transition-state theory on HSE06-D3(BJ)//r2SCAN+rVV10 predicts that the reaction Cl* + H* → HCl(g) (recombinative desorption) at an atom of a step's edge and the lower terrace's nearest (C-Cl and Si-H) on 4H-SiC(0001) with bilayer-height steps and H termination away from the reaction site (2.62 nm² surface cell) (remark: r2SCAN+rVV10 missed its lab check on barriers) has a decadic logarithm of the kinetic constant for passing over the barrier, k in s⁻¹, at 1100 °C of 4.5, a decadic logarithm of the kinetic constant for passing over the barrier, k in s⁻¹, at 1350 °C of 6.0 and a decadic logarithm of the kinetic constant for passing over the barrier, k in s⁻¹, at 1600 °C of 7.1.

r²SCAN gives cubic SiC (3C, F-43m) with 3.7% of the silicon atoms replaced by antimony (1.8×10²¹ cm⁻³) (periodically doped with neutral impurities, r2SCAN cell parameters from before doping, excluding SOC) (remark: the same calculation in HSE06 missed its lab check) a calculated change in E_g with doping (host-like valence edge to host-like conduction edge) of -0.033 eV.

rev-vdW-DF2 with HSE06 band edges gives an As interstitial defect in ferroelectric orthorhombic ZrO2 (chemical potentials referenced to the elemental phases) (remark: a lower state may be missing; not checked against measurements) a defect formation enthalpy with the Fermi energy at midgap of 5.82 eV and an energetically most favorable charge state, Fermi level halfway between VBM and CBM of 3 e.

r2SCAN + T-matrix and Boltzmann transport predicts that B on Al's site in zinc-blende AlAs in F-43m (neutral) (remark: this method missed its lab check) has a threshold defect concentration (10% decrease in lattice thermal conductivity κ_lat, 300 K) of 8.8e+18 cm^-3 and a threshold defect concentration (50% decrease in lattice thermal conductivity κ_lat, 300 K) of 1.5e+20 cm^-3.